{"formula": "the aqueous cleavage of the Ge-Ge bond of GeH2(GeH3)-GeH3 (a cluster model of germanium) by water", "case": "6 further explicit waters, in pure water, direct path with no adduct", "xc": "ωB97M-V/SMD//B3LYP-D4", "remark": "this method missed its lab check; no saddle was found, so a constrained structure stands in for it", "electronic energy of the first transition state relative to the separated reactants (Ge-O forms and Ge-Ge breaks) [kJ/mol]": 113.6}
{"formula": "the aqueous cleavage of the Si-As bond of SiF3-AsH2 (a cluster model of arsenic-doped silicon) by HF2⁻", "case": "3 further explicit waters, etchant at 1 mol/L, associative path", "xc": "ωB97M-V/SMD//B3LYP-D4", "remark": "this method missed its lab check; no saddle was found, so a constrained structure stands in for it", "TS1 electronic energy relative to the free reactants (Si-F bond forms) [kJ mol⁻¹]": -19.6}
{"formula": "F⁻-induced Si–O bond scission of SiH3-OH in water", "case": "3 further explicit waters, etchant at 1 mol/L, associative path", "xc": "ωB97M-V/SMD//B3LYP-D4", "remark": "this method missed its lab check", "TS1 electronic energy relative to the free reactants (Si-F bond forms) [kJ mol⁻¹]": -24.5, "E_elec(PC) rel. to isolated reactants [kJ mol⁻¹]": 37.6}
{"formula": "H3PO4-assisted hydrolysis of the Si-O bond of Si(OH)F2-OH in aqueous solution", "case": "3 further explicit waters, etchant at 1 mol/L, associative path", "xc": "ωB97M-V/SMD//B3LYP-D4", "remark": "this method missed its lab check", "TS1 electronic energy relative to the free reactants (Si-O bond forms) [kJ mol⁻¹]": -34.2, "first-intermediate (adduct) electronic energy relative to the free reactants [kJ mol⁻¹]": -42.3, "electronic energy of TS2 (H transfer) relative to the separated reactants [kJ mol⁻¹]": -23.7, "ΔE(TS3, H transfer) relative to isolated reactants [kJ mol⁻¹]": -24.4, "electronic energy change from the isolated reactants to intermediate 3 (adduct) [kJ mol⁻¹]": -46.2, "electronic energy ΔE of transition state 4 (Si–O bond rupture) referenced to the free reactants [kJ mol⁻¹]": -21.9}
{"formula": "borosilicate glass B-O scission by H2F3⁻ (aqueous, cluster model BF2-OSi(OH)3)", "case": "3 further explicit waters, etchant at 1 mol/L, associative path", "xc": "ωB97M-V/SMD//B3LYP-D4", "remark": "this method missed its lab check; no saddle was found, so a constrained structure stands in for it", "relative electronic energy of TS1 (B–O formation and 2 H transfers, separated reactants taken as zero) [kJ mol⁻¹]": -50.6}
{"formula": "aqueous-phase hydrolysis of the Si-Ge linkage by water in the SiH2(GeH3)-GeH3 cluster representing SiGe", "case": "2 further explicit waters, in pure water, direct path with no adduct", "xc": "ωB97M-V/SMD//B3LYP-D4", "remark": "this method missed its lab check; no saddle was found, so a constrained structure stands in for it", "electronic energy of the first transition state relative to the separated reactants (Si-O forms, Si-Ge breaks and H transfer) [kJ/mol]": 84.1}
{"formula": "Ge-Si oxidation reaction of Ge(OH)3-SiH3 (a molecular model of SiGe) with aqueous peroxyacetic acid", "case": "3 further explicit waters, etchant at 1 mol/L, multistep oxidation", "xc": "ωB97M-V/SMD//B3LYP-D4", "remark": "this method missed its lab check", "electronic energy of the first transition state relative to the separated reactants (Si-O forms, Ge-Si breaks and 3 H transfers) [kJ/mol]": 12.8, "electronic energy of the intermediate relative to the separated reactants (with the bond broken and nothing in its place) [kJ/mol]": -60.5, "electronic energy of the second transition state relative to the separated reactants (Ge-O forms, O-O breaks and H transfer) [kJ/mol]": -25.5}
{"formula": "Si-N cleavage reaction in silicon nitride wet etching by aqueous OH⁻ (model cluster SiF3-NHSiH3)", "case": "4 further explicit waters, etchant at 1 mol/L, associative path", "xc": "ωB97M-V/SMD//B3LYP-D4", "remark": "this method missed its lab check; the vibrations don't confirm a saddle", "relative electronic energy of TS1 (Si–O formation and H transfer, separated reactants set to zero) [kJ mol⁻¹]": -32.5}